DFT results

* the gas-phase dissociative electron attachment e⁻ + Al(O2CH) → Al + O2CH⁻: PBE0-D3(BJ)//ωB97X-D3(BJ) (remark: not checked against measurements) thermochemical threshold energy at 0 K 1.82 eV
* substitutionally doped 2H-MoSe2 (P63/mmc, Re on Mo, site fraction 12.5%, N_Re = 2.0×10²¹ cm⁻³), bulk layered structure, periodically repeated neutral impurities, r2SCAN+rVV10 lattice of the pure host, spin-orbit coupling not included: TASK on r²SCAN+rVV10 geometries (remark: not checked against measurements) number of free electrons per dopant 1
* gaseous Si(OH), name: hydroxosilicon: ωB97M-V//ωB97X-D3(BJ) Si 3p share of the orbital emptied by vertical ionization 92 %, O 2p share of the orbital emptied by vertical ionization 4 %, root-mean-square radius of the orbital emptied by vertical ionization 1.7 Å
* α-cristobalite SiO2(101) with 4.9 single silanols per nm², Cl atom (in Cl2HHfO2; bonded to Hf; one of 2 alike) of the adsorbed product of the step O-HfCl3* + H2O2 → O-HfCl2(OOH)* + HCl (earlier: HfCl4 binds at O-H and loses Cl as HCl), coverage 0.61 per nm²: PBEsol ΔSCF on r²SCAN+rVV10 geometries (remark: its lab check passed, but had no case like this; the product may have lower forms) core-level Cl 2p3/2 binding energy (from the vacuum level of the adsorbate-free surface, calibrated to one measured line) 204.83 eV
* pristine C54 TiSi2(001), surface Si atom (bonded to H, 2 Si and 4 Ti; level with the adsorbate-free surface's top heavy atom) beside adsorbed atomic H, coverage = 0.64/nm2: r²SCAN+rVV10 (remark: the thin slab distorts; the surface is metastable, as it has a lower form) bond length Si-H 1.66 Å, shortest bond length Si-Si 2.53 Å, longest bond length Si-Si 2.59 Å, shortest bond length Si-Ti 2.61 Å, longest bond length Si-Ti 2.97 Å
* anatase TiO2 in I41/amd, Al on Ti's site, in its lowest form at each charge: DD-r²SCAN (remark: not checked against measurements) lowest principal value of the elastic dipole (positive if it expands the crystal) (charge -1, Fermi level at the valence band top) -5.7 eV, middle principal value of the elastic dipole (positive if it expands the crystal) (charge -1, Fermi level at the valence band top) -3.5 eV, highest principal value of the elastic dipole (positive if it expands the crystal) (charge -1, Fermi level at the valence band top) -3.5 eV
* gas-phase dissociation GeF4(NMe3)⁻ → GeF4⁻ + NMe3: ωB97M-V//ωB97X-D3(BJ) (remark: not checked against measurements) dissociation energy at 0 K 0.24 eV
* gaseous Et2S, name: diethyl sulfide: binary-encounter-Bethe (BEB) theory on Hartree-Fock orbitals with an ωB97M-V threshold (remark: not checked against measurements) electron-impact ionization rate coefficient (Maxwellian electrons, kT = 2 eV) 5.2e-16 m³/s, electron-impact ionization rate coefficient (Maxwellian electrons, kT = 3 eV) 3.5e-15 m³/s, electron-impact ionization rate coefficient (Maxwellian electrons, kT = 5 eV) 2.1e-14 m³/s, electron-impact ionization rate coefficient (Maxwellian electrons, kT = 10 eV) 1e-13 m³/s